Simulation summary

LC-ωPBE-D3(BJ)/SMD//B3LYP-D4 gives the process H2O2 + Ti(OH)3(OTiF2(OH)) → TiF2(OH)(OOH) + Ti(OH)4 in the aqueous phase (un-ionized molecules at 1 M in pure water, without explicit solvation) (remark: checked against only a few measurements) a G(products) − G(reactants) at 25 °C of 14.5 kJ mol⁻¹.